DFT-r2SCAN predicts that Mg2In3Sn3 in Pmmm has a field gradient Vzz (Mg) of 0.57 ×10²¹ V/m², a field gradient's asymmetry (Mg) of 0.08, a quadrupole coupling size (Mg) of 2.74 MHz and a highest NQR line (Mg) of 0.821 MHz. r2SCAN+rVV10 predicts that TlAgTe3 in C2/c, no. 15 has a field gradient Vzz (Tl) of -13.0 ×10²¹ V/m², a field gradient's asymmetry (Tl) of 0.36, a field gradient Vzz (Ag) of -15.2 ×10²¹ V/m² and a field gradient's asymmetry (Ag) of 0.02. DFT-r2SCAN gives Ti2PdSn in P4/mmm, no. 123 a field gradient Vzz (Ti) of -2.38 ×10²¹ V/m², a field gradient's asymmetry (Ti) of 0.04, a quadrupole coupling size (Ti) of 14.2 MHz, a highest NQR line (Ti) of 3.05 MHz, a field gradient Vzz (Pd) of -8.08 ×10²¹ V/m² and a field gradient's asymmetry (Pd) of 0.00. r2SCAN+U predicts that CaPuO4 in R-3m, no. 166 has a field gradient Vzz (Ca) of -2.13 ×10²¹ V/m², a field gradient's asymmetry (Ca) of 0.09, a quadrupole coupling size (Ca) of 2.10 MHz and a highest NQR line (Ca) of 0.450 MHz. DFT-r2SCAN predicts that MgSnF4 in P-1, no. 2 has a field gradient Vzz (Sn) of -19.5 ×10²¹ V/m² and a field gradient's asymmetry (Sn) of 0.23. DFT-r2SCAN predicts that Ba3Sc2HfO9 in P-3m1, no. 164 has a field gradient Vzz (Sc) of 0.01 ×10²¹ V/m², a field gradient Vzz (Hf) of -1.13 ×10²¹ V/m², a field gradient's asymmetry (Hf) of 0.00, a quadrupole coupling size (Hf) of 91.8 MHz and a highest NQR line (Hf) of 19.7 MHz. r2SCAN+rVV10 predicts that Sr3TaP4 in Pnma, no. 62 has a field gradient Vzz (Ta) of 14.1 ×10²¹ V/m², a field gradient's asymmetry (Ta) of 0.61, a quadrupole coupling size (Ta) of 1082 MHz and a highest NQR line (Ta) of 223 MHz. DFT-r2SCAN predicts that PdPtZn3 in Cmcm, no. 63 has a field gradient Vzz (Pd) of -1.08 ×10²¹ V/m², a field gradient's asymmetry (Pd) of 0.05, a quadrupole coupling size (Pd) of 17.2 MHz and a highest NQR line (Pd) of 5.15 MHz. DFT-r2SCAN predicts that Zr2CuZn6 in P-3m1, no. 164 has a field gradient Vzz (Zr) of 5.05 ×10²¹ V/m², a field gradient's asymmetry (Zr) of 0.00, a quadrupole coupling size (Zr) of 21.5 MHz, a highest NQR line (Zr) of 6.45 MHz, a field gradient Vzz (Cu) of 1.38 ×10²¹ V/m² and a field gradient's asymmetry (Cu) of 0.00. r2SCAN+rVV10 predicts that Rb2SnTe5 in I4/mcm, no. 140 has a field gradient Vzz (Sn) of -3.51 ×10²¹ V/m² and a field gradient's asymmetry (Sn) of 0.01. DFT-r2SCAN gives TlCd2PaO6 in R3, no. 146 a field gradient Vzz (Tl) of 5.11 ×10²¹ V/m², a field gradient's asymmetry (Tl) of 0.00, a field gradient Vzz (Pa) of 3.05 ×10²¹ V/m² and a field gradient's asymmetry (Pa) of 0.00. r2SCAN+rVV10 gives Na2AgSb in Cmcm, no. 63 a field gradient Vzz (Sb) of -8.25 ×10²¹ V/m², a field gradient's asymmetry (Sb) of 0.81, a quadrupole coupling size (Sb) of 108 MHz and a highest NQR line (Sb) of 29.6 MHz.